formula  symmetry  case  functional  remark  result
ZnAl2O4 spinel  Fd-3m  In on Zn's site, in the growth that favours it most  r2SCAN with HSE06 band edges  further charges may be stable  ΔEf(q = +1) with the Fermi energy at the VBM -2.82 eV; ΔEf(q = -1) with the Fermi energy at the VBM 8.71 eV
TiSnO₄  I4₁md  Sb atom occupying a Sn lattice site  HSE  -  (1+/0) CTL above the VBM 3.08 eV; (1+/0) CTL below the CBM 0.35 eV
AgMgInF₆  P4₂nm  In antisite on the Mg site  r2SCAN with HSE06 band edges  -  number of unpaired electrons in the +1 charge state 0.00; number of unpaired electrons in the 0 charge state 1; number of unpaired electrons in the -1 charge state 0.00
Sr₃Si₂As₄  C2/c  C atom occupying an As lattice site, Wyckoff position 8f (0.25, 0.2, 0.28)  HSE  further charges may be stable  (0/1-) CTL above the VBM 0.42 eV; (0/1-) CTL below the CBM 1.07 eV
Ca₂Pt₃O₈ (202̄5)  R3̄m  terminated by Ca over O, from the bulk band edges  r²SCAN  -  conduction band minimum below the vacuum level 3.48 eV
BaSrAuGe₂Si (001)  Fmmm  terminated by half a plane of Ba over 2 Ge  r²SCAN  -  directionally averaged tensile surface stress 0.8 N/m
PbTiO3  P2/c  (100) surface, ending in half a plane of Pb over O  r²SCAN  -  directionally averaged tensile surface stress 0.0 N/m
hafnon (HfSiO₄)  -  Al atom occupying a Si lattice site complexed with a N atom occupying an O lattice site  HSE  -  binding energy of the complex for Fermi energy at mid-gap (positive if bound) -1.03 eV; binding energy of the complex for Fermi energy at the conduction band edge (positive if bound) -1.03 eV; binding energy of the complex for neutral pair from neutral constituents (positive if bound) 1.21 eV